First-principles data

Crystal	Symmetry	System	Method	Remark	Result
Al3NbTi2	No. 65	(100) slab, 9.9 Å thick film	DFT-PBEsol	-	work function 4.1 eV
Cu5Al	P-62m	-	r2SCAN+D4	-	DOS within ~0.2 eV of EF 0.268 states/eV per atom
NiTe	No. 87	(100) slab, 9.0 Å thick film	DFT-r2SCAN	-	E_surf 0.6 J/m2
L21 Co2MnGe	-	As-on-Co substitution, As doping level: 12.5%	DFT (LDA)	-	DOS within ~0.4 eV of EF 0.737 states/eV per atom; near-EF spin polarization -20.97 %; total spin moment per cell 19.6 Bohr magnetons; highest spin magnetic moment among all atomic sites 3.008 Bohr magnetons
NbLaO4	No. 13	neutral La vacancy, 24-site supercell	DD-RSH-CAM	-	calculated ε(lowest unoccupied) − ε(highest occupied) 3.201 eV; total spin moment per cell 3 Bohr magnetons; highest spin magnetic moment among all atomic sites 0.618 Bohr magnetons
Sn4AuSb3	No. 31	Li-on-Sn substitution (site 1 of 3), 1 out of 16	r2SCAN+SOC	-	DOS within ~0.4 eV of EF 0.183 states/eV per atom
SnGaIr2Ba	No. 129	(100) slab, 8.9 Å thick film	DFT-HSE06	doubtful: it includes the strain energy of another functional's geometry	E_surf 1.0 J/m2
Pt2Ag3	-	(110) film, about 9 Å thick ({210} on the underlying cubic axes), with Cu for the outermost Ag	DFT-HSE06	-	DOS within ~0.2 eV of EF 0.409 states/eV per atom
Cu2AgCo	No. 160	(11-20) slab, 6.5 Å thick film	DFT-HSE06	-	calculated VBM–CBM gap 0.0 eV
Rh5Sc2B2Ge	No. 127	Si-on-Ge substitution, 1 out of 4	DFT-HSE06	-	DOS within ~0.4 eV of EF 0.174 states/eV per atom
In4AlP3As2	Imm2	neutral P vacancy (next to 2 Al and 2 In), 30-atom cell, from the pure elements	DFT (LDA)	doubtful: it includes the strain energy of another functional's geometry	E_f 3.3 eV
InTlK2O4	No. 10	Ga-on-In substitution, 1 out of 4	DFT-HSE06	-	substitution energy E_sub -0.1 eV
Ru2SrBa3O9	No. 164	-	HISS	-	highest spin magnetic moment among all atomic sites 1.894 Bohr magnetons
Au8Ir	No. 139	(110) slab, 18.2 Å thick film	BEEF-vdW	doubtful: it includes the strain energy of another functional's geometry	E_surf 0.9 J/m2
PtCu3	Pm-3m	Fe substituting for Cu, 1 in 24	DFT-r2SCAN	-	a 3.687 angstrom; ⟨dNN⟩ (dopant site, 12-fold coordination) 2.612 angstrom; volumetric strain based on volume per atom 0.316 %
Zn4CdSeTe4	No. 44	(100) slab, 8.6 Å thick film	DFT-PBEsol	-	ionization energy 5.3 eV
Ba2CuF6	Cmce	-	r2SCAN0	-	calculated ε(lowest unoccupied) − ε(highest occupied) 6.262 eV; highest spin magnetic moment among all atomic sites 0.850 Bohr magnetons
InZnPS	No. 160	-	DFT-HSE06	-	calculated VBM–CBM gap 1.7 eV
InZn4Ba2Ge3	No. 115	Cd-on-In substitution, 1 out of 4	DFT-HSE06	-	DOS within ~0.4 eV of EF 0.234 states/eV per atom
AgPdZr	No. 107	(110) slab, 12.3 Å thick film	DFT-r2SCAN	-	E_surf 1.5 J/m2
Nb3Te	Pm-3n	Se substituting for Te, 6.25% Se	MS-B86bl	-	DOS within ~0.4 eV of EF 0.530 states/eV per atom
Co5Ni2Al7	C2/m	-	DFT-r2SCAN	-	DOS within ~0.4 eV of EF 0.333 states/eV per atom; near-EF spin polarization 36.26 %; highest spin magnetic moment among all atomic sites 0.804 Bohr magnetons
W2Ca3N6	No. 139	(101) slab, 7.6 Å thick film	DFT-PBEsol	-	electron affinity χ 3.4 eV
CdNaPS4	No. 82	(100) slab, 9.6 Å thick film	DFT (LDA)	-	ionization energy 5.7 eV